DFT results

PBEsol run on monoclinic (P21/c) ZrO2 with Ta on 3.12% of cation sites and N on 1.56% of anion sites, fully relaxed, single Zr31TaO63N SQS (remark: not checked against measurements) finished: shortest pseudocubic lattice parameter = 5.124 Å, intermediate pseudocubic lattice parameter = 5.203 Å, long-axis lattice parameter of the pseudocubic cell = 5.297 Å
RPBE on rescaled r²SCAN geometries run on cubic NiAl (Pm-3m, cubic), N-O pair (N off-centre on a vacant Ni site and O off-centre on a vacant Ni site), CsCl prototype, 108-site cell, N–O distance 2.65 Å vs 4.05 Å between their ideal sites, 2 host neighbors in common, N with 4 Al and 1 Ni neighbors, O with 4 Al and 1 Ni (remark: not checked against measurements; may include binding to the vacancies beside the guests; the interaction reaches far, so further shells and periodic images may matter) finished: E_bind (> 0 attractive, < 0 repulsive) = 0.451 eV
r²SCAN on r²SCAN+rVV10 geometries run on bare anatase TiO2(101), F atom (bonded to 2 Ti of the surface) of reacted F2 (split into 2 × F (on Ti)), coverage 0.86 per nm² (remark: other products may be lower) finished: ground-state partial charge on F from Bader analysis = -0.70 e, F Bader charge (core-hole state, incl. hole charge) = 0.00 e, ΔN_Bader of the adsorbate (core-hole state minus ground state, overestimates charge transfer) = 0.28
r²SCAN run on gallium zinc oxide (amorphous, 5 Ga per 1 Zn), O atom (bonded to 3 Ga; 3.12 Å from the defect) at an O vacancy holding two H (charge 0; as two H on metals; the missing O was bonded to 3 Ga; nearest metals Ga at 1.6 Å, Ga at 2.0 Å, Ga at 2.1 Å, Ga at 3.5 Å and Ga at 3.5 Å) (remark: such values missed their lab check; a learned potential made the glass) finished: C_Q(¹⁷O) = 5.29 MHz, quadrupolar asymmetry = 0.58
r²SCAN+rVV10 run on one F atom on free-standing graphene with a single C vacancy (remark: barely checked against measurements) finished: atomic binding energy at the strongest binding site (free-atom reference, exothermic positive) = 4.43 eV, energy relative to ½ F2 (at its deepest site) = -3.59 eV
r²SCAN run on indium gallium oxide (amorphous, 3 In per 1 Ga), O atom (bonded to 4 In; 3.02 Å from the defect) at an O vacancy holding two H (charge +2; as one H on metal and a hydroxyl; the missing O was bonded to 2 In and 2 Ga; nearest metals Ga at 2.0 Å, In at 2.2 Å, Ga at 2.2 Å, In at 2.7 Å and Ga at 3.4 Å) (remark: not checked against measurements; a learned potential made the glass; without the cell's charged background, about 0.2 eV higher per unit of positive charge; with the core hole its sign may differ) finished: initial-state O 1s core-level binding energy shift relative to the O average in the defect-free film = 0.25 eV, initial-state O 1s core-level shift (CLS) from the same atom's binding energy in the pristine structure = 0.24 eV
RPBE on r²SCAN+rVV10 geometries run on a shorted capacitor of polar (Pca21) ZrO2 (001) between W(110) electrodes, 6 cation planes thick, bcc W strained to fit the film, abrupt single-domain model, polarization counted from cubic fluorite (remark: the same calculation in HSE06 missed its lab check; the film is so thin that its interfaces distort its middle) finished: Φn (P pointing away from the interface) = 1.38 eV, conduction-band offset from the electrode Fermi level (P toward the interface) = 1.53 eV, p-type SBH (polarization away from the interface) = 2.61 eV, hole SBH at the interface on the head side of the polarization vector = 2.46 eV
optB88-vdW//r²SCAN+rVV10 run on bare W(110) surface, reaction [C5H13O2Si]* + Ru(tmm)(CO)3 → [C5H13O2Si]Ru(tmm)(CO)2* + CO (Ru(tmm)(CO)3 = tricarbonyl(trimethylenemethane)ruthenium) at a full inhibitor layer of trimethoxy(propyl)silane (bound by Si(nPr)(OMe)3 → SiC5H13O2* + CH2O* + ½ H2; 2.0 per nm²), A = 1.48 nm² per cell (remark: not checked against measurements; the separated products may be too high) finished: reaction energy between isolated reactants and isolated products = 1.34 eV
ωB97X-D3(BJ) run on gaseous ZrCl3(OPh), name: trichloro(phenoxo)zirconium finished: zero-point energy = 2.703 eV
DD-r²SCAN run on hexagonal La2O3, Mn_La, lowest-energy configuration for each charge state (remark: the supercell may bias an open shell's anisotropy; not checked against measurements) finished: lowest eigenvalue of the elastic dipole tensor in charge state 0 (positive for lattice expansion) = -8.1 eV, middle principal value of the elastic dipole tensor Pij at q = 0 (positive = expands the crystal) = -2.3 eV, largest principal value of the elastic dipole tensor in charge state 0 (positive for lattice expansion) = 0.1 eV
RPBE//rev-vdW-DF2 run on CCHCH2CC on the (111) surface of iridium (remark: the same calculation in rev-vdW-DF2 missed its lab check) finished: formation energy referenced to gas-phase CH4 and H2 = 6.83 eV
HSE06 on r²SCAN+rVV10 geometries run on t-ZrO2:Co (P42/nmc) with 6.25% Co on the cation sublattice and 3.12% charge-compensating V_O on the O sublattice, fully relaxed, single Zr30Co2O62 SQS (remark: not checked against measurements) finished: calculated VBM–CBM gap (counting any defect levels) = 4.60 eV
RPBE//r²SCAN+rVV10 run on non-crystalline Al2O3 with 7.2 F atoms per square nanometre, reaction AlCl* + 2 F* → Al vacancy + AlF2Cl(g) at a top Al atom (originally bonded to 2 O and 2 F), surface area of 1.11 nm² per cell (remark: not checked against measurements; one patch of a glass that a learned potential made; the surface is metastable, as it has a lower form) finished: desorption energy (E_des) of the etch product = 1.66 eV
r²SCAN run on amorphous In-Ga-Zn oxide (In:Ga:Zn = 5:1:3), In atom (bonded to 6 O at 2.08 to 2.43 Å), defect-free, quenched sample 2 (remark: such values missed their lab check, which had only other elements; a learned potential made the glass) finished: nuclear quadrupole interaction constant C_Q(¹¹⁵In) = -253 MHz, quadrupolar asymmetry = 0.24
PBE0-D3(BJ)//ωB97X-D3(BJ) run on gas-phase dissociative ionization e⁻ + Ru(CO)3(py) → Ru(CO)3 + pyridine⁺ + 2 e⁻, py: pyridine (remark: not checked against measurements) finished: thermochemical threshold at 0 K = 10.57 eV
r²SCAN-D4/SMD//B3LYP-D4 with no outer waters run on aqueous conversion of [Cd(OH)(H2O)5]⁺ (octahedral, singlet) to [Cd(OH)(H2O)3]⁺ (tetrahedral, singlet), H₂O(l) used to balance the equation (remark: not checked against measurements) finished: change in standard Gibbs free energy at 25 °C = 15.7 kJ mol⁻¹
RPBE//r²SCAN+rVV10 run on single-silanol-terminated (101) surface of α-cristobalite SiO2 with a hydroxyl density of 4.9 nm⁻², etch step (*NH)(*O)2SiF + HF(g) + NH3(g) → (*NH)(*O)SiF2 + *OH + NH3(g) (HF breaking the Si-O back bond, with NH3 as the proton's relay; NH in place of one of the site's O neighbours), simulation cell of 1.63 nm² (remark: not checked against measurements) finished: ΔE_rxn with reactants and products at infinite separation = 0.61 eV, reaction energy E_rxn (separated reactants to separated products, best of the sites sampled) = -0.05 eV, ΔE_rxn from isolated reactants to adsorbed products (before desorption) = 0.43 eV
HISS run on O-deficient site (V_O) with added F close to the a-Al2O3/a-InGaZn4O7 interface, 2.2 Å into the a-InGaZn4O7 from interface 1 (remark: one site in one model; a lower structure may be missing; not checked against measurements) finished: fluorine binding energy (positive when bound, relative to the free atom) for EF at the top of the valence band of amorphous InGaZn4O7 = 3.49 eV, dissociation energy for release of a free F atom, EF at midgap of a-InGaZn4O7 = 5.18 eV
r²SCAN + a Boltzmann size-effect model run on D023 Al3Zr, averaged over crystal orientations, single-crystalline, specularity p = 0, D0₂₃-type (remark: not checked against measurements; its bulk resistivity comes from a calculation that missed its lab check) finished: square-wire resistivity at 295 K and 5 nm linewidth = 53.5 μΩ·cm, square-wire resistivity at 295 K and 10 nm linewidth = 32.2 μΩ·cm, square-wire resistivity at 295 K and 20 nm linewidth = 21.4 μΩ·cm, square-wire resistivity at 295 K and 50 nm linewidth = 14.8 μΩ·cm
r²SCAN+rVV10 run on Cu2O(100) with a bridging OH density of 5.6 nm⁻², as a model of the native oxide on Cu, dicarbonyl(cyclopentadienyl)cobalt adsorbed, A = 1.43 nm² per cell finished: Δμ per cell on adsorption (positive for positive end outward) = 0.30 e Å, vibrational zero-point term in the adsorption energy = 0.02 eV, entropy of adsorption in the harmonic approximation at 250 °C and 1 bar = -175 J/(mol K)
rev-vdW-DF2 on r²SCAN+rVV10 geometries run on amorphous organosilicate dielectric (SiCOH) with a CH2 bridge fraction of 0.25 (model composition Si32C16O48H32), one Kr atom, most stable site in a single supercell, center 3.37 Å from the nearest unperturbed host atom, shortest guest–host distance d(Kr–H) = 3.39 Å (remark: not checked against measurements; the glass is a bond-switching model) finished: solution energy (relative to the free gas, negative if bound) = -0.31 eV
r²SCAN with HSE06 band edges + a polaron self-interaction correction run on tetragonal perovskite BaTiO3, Mg_Ti, at the chemical-potential limit giving the lowest formation energy, Δμ(Mg) = -4.85 eV, Δμ(Ti) = -8.88 eV (elemental references) (remark: the perfect host is probably unstable at 0 K; not checked against measurements) finished: formation energy (charge -1, Fermi level at VBM) = 2.63 eV
RPBE//r²SCAN+rVV10 run on HfF4(100) with a single HfF4 unit added, ligand transfer F* + BCl3 → Cl* + BFCl2, which hands Cl to the added Hf atom (originally bonded to 6 F), surface area of 1.52 nm² per cell (remark: r2SCAN+rVV10 missed its lab check on barriers; a higher saddle may lie on the way) finished: activation energy from the adsorbed state = -0.27 eV, transition state energy with respect to the separated reactants = 0.44 eV, reverse reaction barrier with the products still adsorbed = 0.32 eV, highest overall barrier between any state and a later state, with the desorption step counted = 0.72 eV
PBEsol + Boltzmann transport with a constant relaxation time run on orthorhombic K2Au3 (Immm, orthorhombic), r2SCAN-relaxed structure, a < b < c (remark: the same calculation in r2SCAN missed its lab check on Hall coefficients for a constant mean free path; a component's sign depends on the scattering that is assumed; so anisotropic that a polycrystal's value can lie far from the mean) finished: ordinary low-field Hall coefficient RH for B ∥ a at 295 K (negative for electrons) = -3.58 ×10⁻¹⁰ m³/C, initial slope dρ_H/dB of the ordinary Hall resistivity for B ∥ b at 295 K (negative if electron-like) = -4.63 ×10⁻¹⁰ m³/C, low-field ordinary Hall coeff. (295 K, B ∥ c, n-type negative) = 0.120 ×10⁻¹⁰ m³/C, ordinary RH at 295 K (low-field limit, directional average, negative if electron-like) = -2.70 ×10⁻¹⁰ m³/C
HSE06 run on zinc-blende SiGe (F-43m), interstitial Mn, an ordered alloy, net spin 4 μB at charge +1 and 3 μB at charge 0 (remark: the spin is unsure) finished: transition level ε(+1/0) measured from the VBM = 0.99 eV, transition level ε(+1/0) measured down from the CBM = 0.10 eV
scalar-relativistic r²SCAN run on an isolated pair of neutral Ne and Mg atoms, lowest electronic state found, spin-unrestricted finished: number of spin-up minus spin-down electrons with the atoms 0.9 Å apart = 0.00, number of spin-up minus spin-down electrons with the atoms 1 Å apart = 0.00, number of spin-up minus spin-down electrons with the atoms 1.1 Å apart = 0.00, number of spin-up minus spin-down electrons with the atoms 1.2 Å apart = 0.00, number of spin-up minus spin-down electrons with the atoms 1.3 Å apart = 0.00, number of spin-up minus spin-down electrons with the atoms 1.4 Å apart = 0.00
ωB97M-V without VV10//ωB97X-D3(BJ) run on gaseous HfF2Cl2, name: dichlorodifluorohafnium (remark: not checked against measurements) finished: mean electronic polarisability at zero frequency = 9.46 Å3
PBE0-D4//rev-vdW-DF2 run on solid Ru(C5H4Cl)(C5H5) (C5H4Cl has SMILES Clc1cc[cH-]c1), P21/c molecular crystal, 8 f.u. per primitive unit cell, hypothetical packing using the Fe analogue as template, disorder reduced to one ordered configuration (remark: the same calculation in rev-vdW-DF2 missed its lab check on differences between like compounds) finished: vibrationless sublimation energy Δ_subE at 0 K = 80.2 kJ mol⁻¹, ΔH_sub(298 K) estimated as ΔE_static − 2RT = 75.3 kJ mol⁻¹, D4 term of the sublimation energy excluding zero-point and thermal effects = 87.7 kJ mol⁻¹
ωB97M-V//ωB97X-D3(BJ) run on ionizing electron–Ir(CO)(N2) collision producing Ir(CO) + N2⁺ + 2e in the gas phase (remark: not checked against measurements; unsure, as CCSD(T) disagrees) finished: thermochemical threshold at 0 K = 17.02 eV
PBE0-D3(BJ) on r²SCAN+rVV10 geometries run on organosilicate glass (SiCOH) with one methyl group to each Si (modelled as Si22C22O33H66), reaction Si-O + H2O → Si-OH + H-O of one molecule with one Si-O bond, mean over 3 typical bonds (remark: barely checked against measurements; the glass is a bond-switching model; probably about 0.2 eV too low, to judge by coupled cluster on molecules) finished: reaction barrier measured from the free molecule and the empty glass = 1.38 eV, transition-state energy above the molecule's lowest state beside the bond = 1.62 eV
HSE06 on r²SCAN+rVV10 geometries run on layered hexagonal polymorph of Al0.75Sc0.25N (kept unbuckled) containing 4.17% magnesium in its cation sublattice and 4.17% oxygen in its anion sublattice, fully relaxed, single Al34Sc12Mg2N46O2 SQS (remark: not checked against measurements) finished: energy relative to the wurtzite phase = 107.7 meV per formula unit
B3LYP-D4/C-PCM run on second transition state in the aqueous cleavage of the Si-N bond of Si(NH2)2(OH)-NHSiH3 (a cluster model of silicon nitride) by H3PO4 with H3O⁺, 3 further explicit waters, etchant at 1 mol/L, its parts already together, associative path; at this point: H transfer finished: distance between the central Si and the leaving N = 1.802 Å, absolute value of the imaginary frequency = 946 cm⁻¹